Computed values

Compound	Case	Method	In-O distance at the transition state (a bond that the reaction forms) [Å]	H-O distance at the transition state (a bond that the reaction forms) [Å]	H-C distance at the transition state (a bond that the reaction forms) [Å]	O-H distance at the transition state (a bond that the reaction breaks, shorter of two) [Å]	O-H distance at the transition state (a bond that the reaction breaks, longer of two) [Å]	In-C distance at the transition state (a bond that the reaction breaks) [Å]
hydroxylated α-cristobalite SiO₂(101) with 4.9 single silanols per nm²	reaction O-InMe2* + H2O → O-InMe(OH)* + CH4 (co-reactant's ligand exchange; following O-H* + InMe3 → O-InMe2* + CH4; the grafted In is bonded to one O and one OH of the surface), slab model with a 1.63 nm² lateral cell	r2SCAN+rVV10	2.30	1.59	1.34	1.00	1.31	2.36